{"formula": "Fe2Ga2S5", "sg": "P63/mmc", "case": "(0001) surface, ending in S over Ga", "xc": "r²SCAN+rVV10", "cleavage energy [meV/Å²]": 16.3, "tensile surface stress averaged over directions [N/m]": 0.1}
{"formula": "Cu2S2Se2SiZn(110) slab", "sg": "#5", "case": "a half-occupied layer of Se termination above Cu, from the bulk band edges", "xc": "hybrid DFT (HSE06)", "electron affinity [eV]": 4.15}
{"formula": "AlGePd5(100) slab", "sg": "#123", "case": "a half-occupied layer of Pd2Al termination above Pd3Ge", "xc": "DFT (r2SCAN)", "tensile surface stress averaged over directions [N/m]": 0.7}
{"formula": "CaPtIn2", "sg": "Cmcm", "case": "(010) surface, ending in Ca over 2 In", "xc": "DFT (r2SCAN)", "outer atoms move out from slab middle (Ca) [Å]": -0.19}
{"formula": "La2MnNiO6(010) slab", "sg": "#14", "case": "2 O termination above La2NiMnO2", "xc": "r²SCAN+U", "surface energy [J/m2]": 1.45}
{"formula": "Ag2Si2Y", "sg": "#139", "case": "dilute Si-site B", "xc": "DFT (r2SCAN)", "remark": "with a chemical potential of -0.17 eV for the replaced atom", "heat of solution from its element [eV]": 1.00}
{"formula": "ZnRhF5", "sg": "C2/c", "case": "Dy on Zn's site", "xc": "r²SCAN with HSE06 band edges", "remark": "further charges may be stable", "zero phonon line (hole capture at charge 0) [eV]": 2.04, "relaxation energy (hole capture at charge 0) [eV]": 0.83, "mean phonon energy (hole capture at charge 0) [meV]": 48, "lower bound on the Huang Rhys factor (hole capture at charge 0)": 17.1, "classical barrier to nonradiative capture (hole capture at charge 0) [eV]": 0.45, "emission peak if radiative (hole capture at charge 0) [eV]": 1.21}
{"formula": "Ca10V3O12(PO4)3F2", "sg": "P-6", "case": "(0001) surface, ending in half a plane of Ca over 3 O, from the bulk band edges", "xc": "hybrid DFT (HSE06)", "electron affinity [eV]": 1.53}
{"formula": "Ca5O6Sr", "sg": "#12", "case": "O-site F, 8j site at (0.24, 0.33, 0.75), most favorable growth conditions for the defect", "xc": "r²SCAN with HSE06 band edges", "formation energy with Fermi level at valence band top (charge +1) [eV]": -3.39, "formation energy with Fermi level at valence band top (charge 0) [eV]": 1.77}
{"formula": "SV(21-30) slab", "sg": "#194", "case": "S termination above 2 V, S and S, from the bulk band edges", "xc": "hybrid DFT (HSE06)", "ionization potential [eV]": 5.50}
{"formula": "NdCo2B2", "sg": "I4/mmm", "case": "(001) surface, ending in half a plane of Nd over B", "xc": "DFT (r2SCAN)", "outer atoms move out from slab middle (Nd) [Å]": -0.32}
{"formula": "PbYb2(10-10) slab", "sg": "#194", "case": "YbPb termination above 2 Yb", "xc": "DFT (r2SCAN)", "tensile surface stress averaged over directions [N/m]": 1.3}
{"formula": "Ba2Bi2OSr2(001) slab", "sg": "#139", "case": "Ba termination above Bi", "xc": "r²SCAN+rVV10", "filled surface states above valence top [eV]": 0.24, "tensile surface stress averaged over directions [N/m]": 0.4}
{"formula": "Cd4Te5Zn", "sg": "#160", "case": "Te-site F, Wyckoff position 3a (0, 0, 0.15)", "xc": "hybrid DFT (HSE06)", "transition level above valence band (+1/-1) [eV]": 1.45, "transition level below conduction band (+1/-1) [eV]": 0.12}
{"formula": "YCuSe2", "sg": "C2/m", "case": "Ni on Cu's site", "xc": "hybrid DFT (HSE06)", "transition level above valence band (+1/0) [eV]": 0.22, "transition level below conduction band (+1/0) [eV]": 1.74, "transition level above valence band (0/-1) [eV]": 1.71, "transition level below conduction band (0/-1) [eV]": 0.26}
{"formula": "Ga4HgP4Se", "sg": "#160", "case": "self-trapped electron", "xc": "DFT (r2SCAN)", "remark": "no self-trapped carrier was found", "trapping energy [eV]": 0.00}